Formula; Symmetry; System; Theory; Remark; Result
LiGeI3; P3m1, No. 156; -; r2SCAN+rVV10; -; magnetic moment 0.00 μB/atom
LiMn3P2; P-4m2, No. 115; -; r2SCAN; the magnetic order is undecided; "largest atomic magnetic moment 3.81 μ_B; μ_0M 0.00 T; spin polarization ratio at the Fermi energy (absolute value) 0.0 %; energy advantage of parallel spin alignment over the best alternative arrangement -289 meV per magnetic atom"
orthorhombic BaPbO3; -; -; PBE; -; formation energy per atom -1.68 eV per atom
Ba3FeN3; P63/m, No. 176; -; HSE06; -; computed E_gap 0.29 eV
Ba4As2Te; Fd-3m, No. 227; -; r2SCAN; -; magnetic moment 0.00 μB/atom
RbNaPdH2; Cmcm; -; r2SCAN; -; "mass density 3.75 g/cm3; energy relative to the most stable decomposition products 35 meV atom⁻¹; E_coh 2.39 eV per atom"
Mn3Ti3O8; P21/c, No. 14; double counting: following, kelvin: 600; PBEsol+DMFT at 600 K, paramagnetic; -; "paramagnetic bandgap E_g calculated with DMFT 0.8 eV; largest long-lived local moment along one axis in paramagnetic DMFT 4.8 μ_B; max. local √⟨m_z²⟩ (DMFT) 4.84 μ_B"
Ga5Al7O18; P1, No. 1; -; r2SCAN; -; "mass density 5.10 g/cm3; energy relative to the most stable decomposition products 14 meV atom⁻¹; E_coh 5.80 eV per atom"